At the PBEsol on HSE06 geometries level, the Oᵢ–W_Hf center in hafnium zirconate [#7] (polar orthorhombic phase, Hf and Zr in alternate (001) planes, charge -2, spin 1, about C1 symmetry, nucleus: Zr with 8 O at 2.06 to 2.87 Å, 3.51 Å from the atom with the most spin) shows a Voronoi spin population of the atom of 0.009 electrons.